Computed values

## monoclinic CaKSe₃Y in P2₁/m
r²SCAN+rVV10 results
first-stage gravimetric selenium release capacity: 39.0 %

## orthorhombic Se₄Tl₂Zn₃ in Ibam
r²SCAN results
first-stage gravimetric selenium release capacity: 8.6 %

## cubic Ca₃PbSe₄ in Pm-3m
r²SCAN results
first-stage gravimetric selenium release capacity: 12.3 %